Mo5O14Cl2 (space group Cm, No. 8) by r2SCAN meta-GGA => magnetic moment 0.00 μB/atom
Li2MgS2 (space group Pna21, No. 33) by r2SCAN meta-GGA => magnetic moment 0.00 μB/atom